Simulation summary

We ran r2SCAN on r2SCAN+rVV10 geometries on a surface Ta atom (bonded to H and 10 Ta, and to C of the adsorbate; level with the adsorbate-free surface's top heavy atom; one of 2 alike) beside the adsorbed product of the step GaMe3 → GaMe2* + Me* on bare Ta(110) (coverage 0.81 per nm²) (remark: the product may have lower forms) and found that its Bader charge of Ta (ground state) is 0.17 e, its Bader charge of Ta (with the core hole, counting its charge) is -0.54 e and its range of the initial-state Ta 4f7/2 shifts over the like atoms (highest less lowest) is 0.17 eV.
We ran r2SCAN on r2SCAN+rVV10 geometries on a surface Ta atom (bonded to 4 N, and to O of the adsorbate; 0.1 Å below the adsorbate-free surface's top heavy atom) beside adsorbed atomic O on distorted form of the adsorbate-free c-TaN(100) surface (0.65 nm⁻² coverage) (remark: the thin slab distorts; the surface is metastable, as it has a lower form; a lower magnetic state wasn't used; a bond of the surface opens) and found that its Bader charge of Ta (ground state) is 2.22 e and its Bader charge of Ta (with the core hole, counting its charge) is 1.79 e.